Simulation summary

BaMoO4 [#141]
functional: r2SCAN
Ba-projected mean phonon frequency: 103 cm⁻¹
Mo-projected mean phonon frequency: 292 cm⁻¹
O-projected mean phonon frequency: 408 cm⁻¹

Cu2S [P43212]
functional: r2SCAN
Cu-projected mean phonon frequency: 123 cm⁻¹
S-projected mean phonon frequency: 261 cm⁻¹

SnNb3S6 [#193]
functional: r2SCAN
Sn-projected mean phonon frequency: 72 cm⁻¹
Nb-projected mean phonon frequency: 209 cm⁻¹
S-projected mean phonon frequency: 288 cm⁻¹

Ca11(CN2)2N6 [#136]
functional: r2SCAN
Ca-projected mean phonon frequency: 212 cm⁻¹
C-projected mean phonon frequency: 838 cm⁻¹
N-projected mean phonon frequency: 429 cm⁻¹

LuCoGa5 [#123]
functional: r2SCAN
Lu-projected mean phonon frequency: 118 cm⁻¹
Co-projected mean phonon frequency: 211 cm⁻¹
Ga-projected mean phonon frequency: 151 cm⁻¹

AlTaO4 [#109]
functional: r2SCAN
Al-projected mean phonon frequency: 383 cm⁻¹
Ta-projected mean phonon frequency: 176 cm⁻¹
O-projected mean phonon frequency: 491 cm⁻¹

scottyite (BaCu2Si2O7)
functional: r2SCAN
Ba-projected mean phonon frequency: 89 cm⁻¹
Cu-projected mean phonon frequency: 218 cm⁻¹
Si-projected mean phonon frequency: 576 cm⁻¹
O-projected mean phonon frequency: 491 cm⁻¹

ordered Hg0.2Cd0.8Se [#160]
functional: r2SCAN+rVV10
Hg-projected mean phonon frequency: 58 cm⁻¹
Cd-projected mean phonon frequency: 99 cm⁻¹
Se-projected mean phonon frequency: 146 cm⁻¹

GaOCl [#59]
functional: r2SCAN+rVV10
Ga-projected mean phonon frequency: 216 cm⁻¹
O-projected mean phonon frequency: 470 cm⁻¹
Cl-projected mean phonon frequency: 202 cm⁻¹

BiTeSe [#12]
functional: r2SCAN+rVV10
Bi-projected mean phonon frequency: 71 cm⁻¹
Te-projected mean phonon frequency: 98 cm⁻¹
Se-projected mean phonon frequency: 124 cm⁻¹

HfOS [#198]
functional: r2SCAN
Hf-projected mean phonon frequency: 146 cm⁻¹
O-projected mean phonon frequency: 457 cm⁻¹
S-projected mean phonon frequency: 281 cm⁻¹

β-NaFeO2-type LiInS2
functional: r2SCAN
Li-projected mean phonon frequency: 327 cm⁻¹
In-projected mean phonon frequency: 126 cm⁻¹
S-projected mean phonon frequency: 236 cm⁻¹

Rb2PdF6 [#186]
functional: r2SCAN
Rb-projected mean phonon frequency: 80 cm⁻¹
Pd-projected mean phonon frequency: 273 cm⁻¹
F-projected mean phonon frequency: 297 cm⁻¹

Mn2TiSe4 [#8]
functional: r2SCAN
Mn-projected mean phonon frequency: 136 cm⁻¹
Ti-projected mean phonon frequency: 173 cm⁻¹
Se-projected mean phonon frequency: 138 cm⁻¹

YOF [#61]
functional: r2SCAN
Y-projected mean phonon frequency: 192 cm⁻¹
O-projected mean phonon frequency: 424 cm⁻¹
F-projected mean phonon frequency: 286 cm⁻¹

BaS3 [Aea2]
functional: r2SCAN+rVV10
Ba-projected mean phonon frequency: 83 cm⁻¹
S-projected mean phonon frequency: 220 cm⁻¹

o-Zr3N4
functional: r2SCAN
Zr-projected mean phonon frequency: 205 cm⁻¹
N-projected mean phonon frequency: 494 cm⁻¹

VSb2Se4 [#12]
functional: r2SCAN+rVV10
V-projected mean phonon frequency: 190 cm⁻¹
Sb-projected mean phonon frequency: 105 cm⁻¹
Se-projected mean phonon frequency: 134 cm⁻¹

NiGa(BO3)2 [#2]
functional: r2SCAN+U
phonon band center: 553 cm⁻¹
ΘD from the first moment of the phonon DOS: 1061 K
largest gap in the phonon spectrum: 244 cm⁻¹
ZPVE: 102.9 meV per atom
isochoric specific heat capacity (298 K): 0.616 J/(g K)

In3O3N [#166]
functional: r2SCAN
In-projected mean phonon frequency: 167 cm⁻¹
O-projected mean phonon frequency: 401 cm⁻¹
N-projected mean phonon frequency: 547 cm⁻¹

In3O3(PO4) [#160]
functional: r2SCAN
In-projected mean phonon frequency: 168 cm⁻¹
P-projected mean phonon frequency: 626 cm⁻¹
O-projected mean phonon frequency: 471 cm⁻¹

Na5OsO6 [#12]
functional: r2SCAN
Na-projected mean phonon frequency: 216 cm⁻¹
Os-projected mean phonon frequency: 194 cm⁻¹
O-projected mean phonon frequency: 423 cm⁻¹

Cs2LiNbS4 [P-1]
functional: r2SCAN+rVV10
Cs-projected mean phonon frequency: 55 cm⁻¹
Li-projected mean phonon frequency: 311 cm⁻¹
Nb-projected mean phonon frequency: 222 cm⁻¹
S-projected mean phonon frequency: 210 cm⁻¹

TeO2 [#2]
functional: r2SCAN+rVV10
Te-projected mean phonon frequency: 176 cm⁻¹
O-projected mean phonon frequency: 402 cm⁻¹

Zn2PdF6 [#162]
functional: r2SCAN
Zn-projected mean phonon frequency: 191 cm⁻¹
Pd-projected mean phonon frequency: 159 cm⁻¹
F-projected mean phonon frequency: 288 cm⁻¹

BiGaCrO6 [P42nm]
functional: r2SCAN
Bi-projected mean phonon frequency: 150 cm⁻¹
Ga-projected mean phonon frequency: 215 cm⁻¹
Cr-projected mean phonon frequency: 317 cm⁻¹
O-projected mean phonon frequency: 438 cm⁻¹

Ca3Cu2O5 [#71]
functional: r2SCAN
Ca-projected mean phonon frequency: 221 cm⁻¹
Cu-projected mean phonon frequency: 231 cm⁻¹
O-projected mean phonon frequency: 374 cm⁻¹

ZrSe3 [#11]
functional: r2SCAN+rVV10
Zr-projected mean phonon frequency: 181 cm⁻¹
Se-projected mean phonon frequency: 147 cm⁻¹

Ca2NBr [#166]
functional: r2SCAN
Ca-projected mean phonon frequency: 205 cm⁻¹
N-projected mean phonon frequency: 359 cm⁻¹
Br-projected mean phonon frequency: 108 cm⁻¹

MgMnSe2 [#160]
functional: r2SCAN+rVV10
Mg-projected mean phonon frequency: 254 cm⁻¹
Mn-projected mean phonon frequency: 161 cm⁻¹
Se-projected mean phonon frequency: 137 cm⁻¹

RbLiF2 [C2/c]
functional: r2SCAN
Rb-projected mean phonon frequency: 83 cm⁻¹
Li-projected mean phonon frequency: 483 cm⁻¹
F-projected mean phonon frequency: 221 cm⁻¹

BaAg2GeSe3S [#1]
functional: r2SCAN+rVV10
Ag-projected mean phonon frequency: 72 cm⁻¹
Ba-projected mean phonon frequency: 80 cm⁻¹
Ge-projected mean phonon frequency: 205 cm⁻¹
Se-projected mean phonon frequency: 139 cm⁻¹
S-projected mean phonon frequency: 226 cm⁻¹